crystal, space group, case, functional, calculated band gap [eV]
GeNi2Si, #26, -1.5% uniaxial strain along [010], DFT-LDA, 0.0